Computed values

## D022 VPt$_3$
HSE results
transverse speed of sound in a polycrystal: 2.509 km/s
elastic Debye temperature: 338.8 K

## FeAl2B2 in P4/mbm
GGA-PBEsol results
transverse speed of sound in a polycrystal: 5.398 km/s
elastic Debye temperature: 842.2 K

## NbMn8Co3 in P3m1
GGA-PBEsol results
transverse speed of sound in a polycrystal: 3.526 km/s
elastic Debye temperature: 526.2 K

## Pt4Mn3Fe in I4/mmm
GGA-PBEsol results
remark: not the ground state
transverse speed of sound in a polycrystal: 2.216 km/s
elastic Debye temperature: 306.3 K

## C40 NbSi2 in P6222
r²SCAN results
transverse speed of sound in a polycrystal: 5.178 km/s
elastic Debye temperature: 695.3 K
observed: Debye temperature 608 K (calorimetric, low-temperature specific heat)

## In1 Sr1 in R$\bar{3}$m, initial structure: CuPt type
GGA-PBEsol results
transverse speed of sound in a polycrystal: 1.382 km/s
elastic Debye temperature: 141.5 K

## Ga2 La3 Rh2 Zn1 in Imm2
PET-OMat-S (machine-learned potential) results
transverse speed of sound in a polycrystal: 1.367 km/s
elastic Debye temperature: 160.2 K

## Cu2SiSeS2 in Cc
r²SCAN results
transverse speed of sound in a polycrystal: 2.870 km/s
elastic Debye temperature: 362.0 K

## CaLaAlSn in Amm2, on the lattice of CaLaGaSn
GGA-PBEsol results
transverse speed of sound in a polycrystal: 2.454 km/s
elastic Debye temperature: 266.9 K

## In4 S3 Te1 in P2$_1$
PET-MAD-S 1.6 (machine-learned potential) results
transverse speed of sound in a polycrystal: 1.817 km/s
elastic Debye temperature: 199.5 K

## CrAu3 in Pm-3m
r²SCAN results
transverse speed of sound in a polycrystal: 1.262 km/s
elastic Debye temperature: 165.4 K

## Mn4C in Pm-3m
r²SCAN results
remark: doubtful
transverse speed of sound in a polycrystal: 2.666 km/s
elastic Debye temperature: 386.5 K

## Co3 Hg1 Zn2 Zr3 in Ama2, Pm-ordered, unlike-pair fraction 67%
MACE-MPA-0 (machine-learned potential) results
transverse speed of sound in a polycrystal: 2.179 km/s
elastic Debye temperature: 287.5 K

## Co3 Fe2 Pt1 in P3m1
GGA-PBEsol results
transverse speed of sound in a polycrystal: 2.347 km/s
elastic Debye temperature: 346.4 K

## Co1 Ga1 U1 in P$\bar{6}$2m
GGA-PBEsol results
transverse speed of sound in a polycrystal: 2.086 km/s
elastic Debye temperature: 278.1 K

## Al3 Au4 La1 in P4/mmm, same cell size and shape as LaAu$_4$Ga$_3$
HSE results
transverse speed of sound in a polycrystal: 1.734 km/s
elastic Debye temperature: 213.2 K

## Ir1 Sr2 in I4/mcm
GGA-PBEsol results
transverse speed of sound in a polycrystal: 1.762 km/s
elastic Debye temperature: 191.2 K

## Co1 Rh4 Si2 in R$\bar{3}$m
GGA-PBEsol results
transverse speed of sound in a polycrystal: 3.079 km/s
elastic Debye temperature: 434.4 K

## Pd1 Pt1 in Pmmn
r²SCAN results
transverse speed of sound in a polycrystal: 1.786 km/s
elastic Debye temperature: 243.3 K

## Hg1 Li2 S2 Se2 Si1 in Aem2
PET-OMat-S (machine-learned potential) results
transverse speed of sound in a polycrystal: 1.925 km/s
elastic Debye temperature: 224.5 K

## Co6 Hf1 Sc4 Ta1 in I4/mmm
r²SCAN results
transverse speed of sound in a polycrystal: 3.087 km/s
elastic Debye temperature: 409.6 K

## Co1 Ir7 in I4/mmm
r²SCAN results
transverse speed of sound in a polycrystal: 3.217 km/s
elastic Debye temperature: 441.7 K

## Mg3 Ni1 O4 in Cmmm
HSE results
transverse speed of sound in a polycrystal: 5.369 km/s
elastic Debye temperature: 842.9 K

## Ge1 Sc4 Se3 in P2/c
PET-OMAD-S (machine-learned potential) results
transverse speed of sound in a polycrystal: 3.025 km/s
elastic Debye temperature: 369.2 K